{"formula": "Ni2Sn3", "sg": "P63/mmc", "xc": "PBEsol", "bulk elastic modulus [GPa]": 108}
{"formula": "Al₆MoNb", "sg": "Cmmm, orthorhombic", "xc": "PBEsol", "enthalpy of formation [eV per atom]": -0.35}
{"formula": "ordered LiLuS₀.₅Te₁.₅", "sg": "C2, monoclinic", "xc": "r2SCAN+D3(BJ)-ATM", "remark": "doubtful", "hole conductivity effective mass (directional harmonic mean) [m_0]": 1.766}
{"formula": "GeK₂MgS₄", "sg": "I4̄2m, tetragonal", "xc": "PBEsol", "bulk elastic modulus [GPa]": 28}
{"formula": "MgLa2Y", "sg": "P4mm", "xc": "HSE06", "enthalpy of formation [eV per atom]": -0.06}
{"formula": "Al₂CNSc₆", "sg": "Fm3̄m, cubic", "case": "[111] axis strained uniaxially by +1.2%", "xc": "r2SCAN", "basal-plane resistivity due to electron-phonon scattering at room temperature [μΩ-cm]": 22.31, "phonon contribution to the c-axis resistivity at room temperature [μΩ-cm]": 22.14, "electron-phonon coupling parameter": 0.105, "electron MFP at room temperature [nm]": 14.37}
{"formula": "N₂SeZr₂", "sg": "P6₃/mmc, hexagonal", "case": "at 4 gigapascals", "xc": "HSE06", "computed Eg [eV]": 1.14}
{"formula": "NaRhSe₂", "sg": "R3̄m, rhombohedral", "xc": "r2SCAN", "hole conductivity effective mass (directional harmonic mean) [m_0]": 1.643}
{"formula": "Mn₂PtW", "sg": "P4/mmm, tetragonal", "case": "+1.6% [110] uniaxial strain, lateral dimensions fixed", "xc": "PBEsol", "magnetic moment [μB/atom]": 0.49}
{"formula": "AlCo₂Ge₂", "sg": "P3̄m1, trigonal", "xc": "vdW-DF2", "mean density of states in a window of roughly ±0.2 eV centred on EF [states/eV per atom]": 0.401, "VRH shear modulus G [GPa]": 44.53, "Hill Young's modulus EH [GPa]": 116.7, "stiffness matrix element C11 [GPa]": 148.3, "stiffness matrix element C12 [GPa]": 63.67, "stiffness matrix element C13 [GPa]": 74.33}
{"formula": "Ag2ZnSnS3Se", "sg": "P1", "xc": "r2SCAN", "remark": "without LO-TO splitting", "highest phonon wavenumber at q = 0 (without LO–TO splitting) [cm^-1]": 335}
{"formula": "GaMgZr₂", "sg": "P4/mmm, tetragonal", "xc": "PET-MAD-S 1.6 (machine-learned potential)", "remark": "without LO-TO splitting", "highest phonon wavenumber at q = 0 (without LO–TO splitting) [cm^-1]": 309}